Calculated properties

isolated Ag atom on Cl–Si(111) with one Cl bonded to every outermost Si atom; HSE06+D3(BJ)//r2SCAN+rVV10 (remark: the same calculation in r2SCAN+rVV10 missed its lab check on metal adatoms; the program warned about an electronic state); E_ads (vs. isolated atom, negative = bound) -0.980 eV
amorphous InGaO_x (In/Ga = 1/2), In atom (bonded to 5 O; to 6 O without the defect; 2.20 Å from the defect) at an O vacancy (charge 0; the missing O was bonded to 2 In and 2 Ga; nearest metals Ga at 1.5 Å, In at 1.8 Å, In at 2.2 Å, Ga at 2.5 Å and Ga at 3.7 Å); HSE06 on r2SCAN geometries (remark: such values missed their lab check, which had only other elements; a learned potential made the glass); ¹¹⁵In NQCC (C_Q) -192 MHz
gas-phase dissociative electron attachment e⁻ + CoCp(CO)(SMe2) → Co(CO)(SMe2) + Cp⁻; B2GP-PLYP-D3(BJ)//ωB97X-D3(BJ) (remark: not checked against measurements; the double hybrid and the other functionals disagree; a ground state's spin is unsure; spin-contaminated; an electronic state is unsure); Eth (thermochemical, 0 K) 2.87 eV
SiH3CH3 adsorbed on Ni/Si-terminated NiSi(111) precovered with 1.3 iPr-amd per nm², 1.54 nm² cell, iPr-amd: N,N'-diisopropylacetamidinate; rev-vdW-DF2 (remark: this method missed its lab check on clean surfaces; an adsorbed state may be short-lived); adsorption energy E_ads (negative = bound) -0.44 eV
atomic N adsorbed on Al/Cu-terminated θ-CuAl2(101); rev-vdW-DF2 (remark: the surface itself rearranges); sum of net atomic Bader charges over the adsorbate -2.45 e; ΔΦ (after minus before adsorption) at one adsorbate per 1.41 nm² -0.05 eV; highest harmonic wavenumber of the adsorbate 570 cm-1
amorphous GaZnO_x (Ga/Zn = 1/2), O atom (bonded to 2 Ga and 1 Zn; 3.09 Å from the defect) at an O vacancy with one H 2.8 Å away (charge -1; as H on metal; the missing O was bonded to 3 Ga; the metals nearest to the vacant site are Ga at 1.5 Å, Ga at 1.6 Å, Ga at 2.5 Å, Zn at 3.3 Å and Zn at 3.7 Å); LAK on r2SCAN geometries (remark: such values missed their lab check; a learned potential made the glass; metals trap two of the electrons, and in HSE06 such forms are almost never as stable as charge +1; the sign means little, as η is near 1); ¹⁷O quadrupolar coupling constant C_Q 4.39 MHz
adsorbed Pd monomer on the half-monolayer (2×1) phase of O on W(110) (O in threefold hollow sites), unreacted with the surface; r2SCAN+rVV10 (remark: this method missed its lab check); single-atom adsorption strength relative to the gas-phase atom (higher = more strongly bound) 4.22 eV
adsorbate-free β-Ga2O3(010), surface Ga atom (bonded to 3 O, and to Cl of the adsorbate; 0.1 Å below the adsorbate-free surface's top heavy atom; one of 2 alike) beside reacted MoO2Cl2 (split into ClMoO2 (on Ga and O) and Cl (on Ga)), coverage 0.73 per nm²; HSE06 ΔSCF on r2SCAN+rVV10 geometries (remark: its lab check passed, but had no case like this; the surface is metastable, as it has a lower form; other products may be lower); gallium 2p3/2 core-electron binding energy shift (ΔCEBE) from the same level in the substrate 0.66 eV
elementary step SiH4* → SiH3* + H* on the Si-terminated (110) surface of Mo3Si at a preadsorbed Si coverage of 8.9 nm⁻², 1.35 nm² cell; r2SCAN+rVV10//rev-vdW-DF2 (remark: not checked against measurements); reaction energy at infinite separation of the adsorbed species -1.16 eV
diniobium nitride (P-31m), Rh_i diffusion; PBEsol on r2SCAN geometries (remark: not checked against measurements; a lower, disordered structure isn't counted); Em in the (001) plane 0.65 eV; Em (3D) 1.82 eV; transition-state solution energy of Rh, highest saddle, vs. elemental bulk Rh 6.02 eV
amorphous In-Ga-Zn oxide (In:Ga:Zn = 1:4:1), O atom (bonded to 3 Ga and 1 Zn at 1.87 to 2.12 Å), defect-free, quenched sample 5; r2SCAN with semicore states (remark: such values missed their lab check; a learned potential made the glass); ¹⁷O quadrupolar coupling constant C_Q -3.03 MHz
GaAs (F-43m), interstitial H at the As core of the Lomer edge dislocation, Burgers vector 1/2⟨110⟩, line along ⟨110⟩, glide plane (001), core structure: 5/7 ring, one defect per 16.0 Å of line; HSE06 on r2SCAN geometries (remark: not checked against measurements; includes the potential of a charged line, which depends on the cell; the crystal between the cell's cores is strongly sheared); core-site defect level (+1/-1) above bulk Ev 0.41 eV
VN (P-6m2), interstitial Nb; RPBE on r2SCAN geometries (remark: not checked against measurements; it pushes an atom of V off its site); heat of solution of Nb from bulk niobium 9.25 eV
monoclinic (P21/c) HfO2 with Y on 6.25% of the cation sites and P on 6.25% of the cation sites, stress-free, one quasi-random Hf28Y2P2O64 cell; HSE06; one third of the trace of the static dielectric tensor at fixed strain 17.1; smallest principal component of the clamped static dielectric tensor 14.4; middle eigenvalue of the static dielectric tensor at fixed strain 16.3; highest principal static relative permittivity at constant strain 20.5
antipolar orthorhombic (Pbca) HfO2 with Sc on 12.5% of the cation sites and compensating vacancies on 3.12% of the O sites, clamped to the polar phase's (111) plane at +2% biaxial strain, in its own lowest orientation, one quasi-random Hf28Sc4O62 cell; HSE06 on r2SCAN+rVV10 geometries (remark: not checked against measurements); calculated energy gap (counting any defect levels) 5.4 eV
iridium (Fm-3m), randomly placed Ru atoms on Ir sites, 25.0 per 100 lattice sites; LDA on PBEsol geometries; electronic density of states at the Fermi energy, N(EF) 0.90 states/(eV atom)
bixbyite indium oxide, Zn_In-Zr_In pair, charge +1, spin 1/2, on the In site with 6 O at a mean 2.19 Å and the In site with 6 O at a mean 2.19 Å, about C1 symmetry, nucleus: O with 3 In at 2.17 to 2.27 Å, with the most spin; r2SCAN on HSE06 geometries; eQV_zz/h at the ¹⁷O nucleus -10.9 MHz; Voronoi spin population of the atom 0.721 electrons
tantalum trialuminide (I4/mmm), D022 structure, under a constant hydrostatic pressure of 4 GPa, in shear on (001) along [010], other stresses relaxed, stress and strain counted from the hydrostatic state; r2SCAN; τ_true at shear strain γ = 21% 19.9 GPa
interstitial F in a stack of monoclinic ZrO2(010) between TiN(001) electrodes with 5.5 more O per nm², 2.4 Å inside the electrode from interface 1, 9.2×10¹³ per cm²; HSE06 (remark: one site in one model; the defect moves or rebonds away from this site; another form of the defect shifts it differently; only its sign was checked against measurements); change in the barrier to electrons at the gate electrode (positive when the effective work function goes up) 0.01 eV
wurtzite gallium nitride, Mg_Ga-P_N pair, charge 0, spin 1/2, about C3v symmetry, nucleus: Ga with 4 N at 1.93 to 1.98 Å, 4.92 Å from the atom with the most spin, mean of 3 alike; r2SCAN on HSE06 geometries; ⁶⁹Ga quadrupole coupling constant 8.85 MHz; Voronoi spin population of the atom 0.004 electrons
Bi at an Ti site in a-Ti38B25N37, mean over sites; RPBE on r2SCAN geometries (remark: not checked against measurements; a learned potential made the glass; some hops differ from the host atom's; only 2 sites gave a value; sites were chosen for an easy hop of the host's atom); vacancy binding energy, Eb, with a neighbouring Ti vacancy (positive if attractive) 0.59 eV; vacancy-mechanism activation energy referenced to Ti self-diffusion, ΔEm − Eb with Eb positive for attraction -1.28 eV
regular Hf-O bond near the interface of HfO2 on Ge(001), 1.8 Å into the amorphous HfO2 from interface 1, the upper (001) face of Ge against HfO2, total charge 0, reaction: Hf-O + H2 → Hf-H + H-O; r2SCAN (remark: one path at one site in one model; an end point may not be fully relaxed; not checked against measurements); relative energy of the initial state (zero: separated neutral site and H2 gas molecule) 0.27 eV; FS energy referenced to the separated reactants, neutral site and gas-phase H2 1.31 eV
diamond(100)-(2×1), with one H on each dimer atom, recoil ejection of H from the surface, kick along the outward normal to the H atom, which has 1 H-C bond to the surface and is outermost, 1.01 nm² cell at 0 K; RPBE on r2SCAN geometries (remark: the same calculation in r2SCAN missed its lab check on differences between elements' cohesive energies); unrelaxed binding energy of H (cost of removal as a neutral atom, all atoms fixed) 4.52 eV
structurally amorphous Ti60Al15N25, melt-quenched, atoms at rest; LDA + Kubo-Greenwood on PBEsol geometries (remark: the same calculation in r2SCAN missed its lab check on glasses; a learned potential made the glass); electrical resistivity in the T → 0 limit 205 micro-ohm cm
cubic ZnS (F-43m) doped with Ga on 6.25% of the Zn sites (1.6×10²¹ cm⁻³), periodic array of neutral dopants, at the undoped r2SCAN lattice, no spin-orbit coupling; TASK on r2SCAN geometries (remark: not checked against measurements); calculated intrinsic band gap of the host material 3.814 eV; calculated doped-supercell band gap (filled to empty bands, sampled k-points) 0.582 eV
AlN in the NaCl (B1) structure containing 8.33% lithium and 8.33% vanadium on the metal sites, stress-free, one quasi-random Al40Li4V4N48 cell; HSE06 on r2SCAN+rVV10 geometries (remark: this method missed its lab check); calculated energy gap (counting any defect levels) 1.6 eV
amorphous In-Ga-Zn oxide (In:Ga:Zn = 2:3:1), O atom (bonded to 2 In, 1 Ga and 1 Zn; 2.67 Å from the defect) at interstitial H (charge -1; as a hydroxyl; nearest metals Ga at 2.1 Å, Ga at 2.3 Å, In at 2.4 Å, Zn at 2.7 Å and Zn at 3.2 Å); HSE06 on r2SCAN geometries (remark: such values missed their lab check; a learned potential made the glass; the structure isn't a minimum in HSE06; metals trap two of the electrons, and in HSE06 such forms are almost never as stable as charge +1); ¹⁷O quadrupolar coupling constant C_Q 3.59 MHz
monoclinic HfO2(010) slab contacted on both sides by TiN(001), O atom (bonded to 1 Si at 1.61 Å and 1 Hf at 2.00 Å with an angle of 141°; bonded to the added Si; 4.1 Å into the monoclinic HfO2(010) from the electrode's outer plane) at Si on Hf's site (3.1 Å into the monoclinic HfO2(010) from the electrode's outer plane) in a stack; r2SCAN ΔSCF (remark: atoms' shifts narrowly missed their lab check; one small model of the interface; the stack has a lower, rebuilt form; includes a wider rearrangement of the stack; the shift's zero is unsure by a few tenths of an eV); O 1s core-level shift relative to the mean binding energy 3 to 5.5 Å from the metal in defect-free monoclinic HfO2(010) 0.79 eV
3C-SiC (F-43m), Ca on C's site, charge +2, Ca relaxed off the site, no free-carrier scattering; r2SCAN + T-matrix and Boltzmann transport (remark: this method missed its lab check on dopants that give free carriers; the defect's scattering is probably a little low; may not be converged in the phonon mesh); defect concentration at which κ_latt(300 K) is 10% below its defect-free value 2.1e+18 per cm³; defect concentration at which κ_latt(300 K) is 50% below its defect-free value 4.2e+19 per cm³
product complex for the gas-phase ligand-exchange reaction Nb(C2H5)F4 + Zn(C2H5)2 → Nb(C2H5)2F3 + Zn(C2H5)F, singlet; ωB97X-D3(BJ); Zn–F distance (bond formed in the reaction) 1.97 angstrom; Mayer bond index of the Zn-F bond that the reaction creates 0.37
aqueous-phase scission of the indium–nitrogen bond in In(OH)2(H2O)-NHIn(OH)2(H2O) (a molecular model for InN) by the HF2⁻ ion, 3 further explicit waters, etchant at 1 mol/L, a path on which the metal first binds the new group; ωB97M-V/C-PCM//B3LYP-D4 (remark: this method missed its lab check; the metal has fewer neighbors than in many solids, so may react far more easily than its film; the metal may hold too few waters; ωB97M-V's barriers on metals are below measured ones; forms with a further bridge, which can be much lower, were left out); free energy of activation ΔG_act (25 °C, max. rise from reactants or any prior minimum) 58.0 kJ mol⁻¹; log10 of the per-bond transition state theory rate in s⁻¹ at 25 °C in 1 M etchant 2.6
vanadium aluminum carbide (P63/mmc), vacancy-mediated magnesium diffusion, on Al's site, paired with a vacancy of Al; r2SCAN; μ(Mg) in the lowest-energy state 0 μ_B; relaxation volume in the lowest-energy state 3.1 Å^3; nearest magnesium-vanadium separation in the lowest-energy state 2.75 angstrom; nearest magnesium-aluminum separation in the lowest-energy state 2.88 angstrom